The (001) face of zinc diarsenide (ZnAs2) (P21/c, monoclinic) (7.8 Å slab) was studied in HSE06 hybrid DFT, where its surface energy equals 0.58 J m-2.
the (100) Cd3Zn2S2Te3 surface (Imm2, orthorhombic) (8.6 Å slab) was studied in HISS (remark: doubtful: it includes the strain energy of another functional's geometry), where its surface energy equals 0.29 J m-2.
Within HSE06 hybrid DFT, the (101) PtCuGa4 surface (P4/mmm, tetragonal) (6.7 Å slab) (remark: doubtful: it includes the strain energy of another functional's geometry) is found to have a surface energy of 0.87 J m-2.
The (110) surface of TaRu2Fe (Fm-3m) (8.6 Å film) was studied in PET-OMat-S (machine-learned potential), where its surface energy equals 2.39 J m-2.